[rev-vdW-DF2] B1 lead telluride, neutral Pb-on-Te antisite defect (Pb(Te)), 32-atom cell, Te-rich (remark: doubtful: it includes the strain energy of another functional's geometry): energy of formation = 3.06 eV
[MACE-MPA-0+D3(BJ) (machine-learned potential)] MgZnO2 [P3m1], neutral Zn vacancy (site 1 of 2), 32-atom cell, from the pure elements: energy of formation = 4.70 eV
[r2SCAN] ordered In0.625Ga0.25Al0.125Sb [Amm2], neutral In-on-Sb antisite defect (In(Sb)) (next to 2 Ga and 2 In), 32-atom cell, from the pure elements: energy of formation = 1.44 eV
[PBE] Li2AgAl [F-43m], neutral Li vacancy (V(Li)) (next to 4 Ag and 4 Li), 32-atom cell, from the pure elements (remark: doubtful: it includes the strain energy of another functional's geometry): energy of formation = 1.21 eV
[PET-OMat-S (machine-learned potential)] La3Co4Sn13 [Pm-3n], neutral Sn-on-Co antisite, 40-atom cell, from the pure elements: energy of formation = 2.30 eV
[r2SCAN] niobium disilicide [P3212], neutral interstitial H atom (H(i)), 27-atom cell, Nb-rich: energy of formation = 0.79 eV
[PBE] ordered Mg0.5Zn0.5Se [R-3m], neutral interstitial H atom (H(i)), 28-atom cell, from the pure elements: energy of formation = 1.09 eV
[LDA] ordered In0.5Ga0.5Sb [P1], neutral Sb vacancy (V(Sb)) (next to 2 Ga and 2 In), 36-atom cell, from the pure elements (remark: doubtful: it includes the strain energy of another functional's geometry): energy of formation = 2.71 eV
[PBE] HfTaSi2 [R-3m], neutral Ta vacancy (V(Ta)), 28-atom cell, from the pure elements (remark: doubtful: it includes the strain energy of another functional's geometry): energy of formation = 1.88 eV
[r2SCAN] silver cobalt oxide [R-3m], neutral Ag vacancy (V(Ag)), 28-atom cell, from the pure elements (remark: doubtful: it includes the strain energy of another functional's geometry): energy of formation = 0.91 eV
[LDA] W4S7Se [Pm], neutral Se-on-S antisite (site 5 of 7), 24-atom cell, from the pure elements (remark: doubtful: it includes the strain energy of another functional's geometry): energy of formation = 0.67 eV
[PET-OMat-S+D3(BJ) (machine-learned potential)] 6H-SiC [P63mc], neutral C-on-Si antisite (site 3 of 3), 48-atom cell, C-rich: energy of formation = 3.18 eV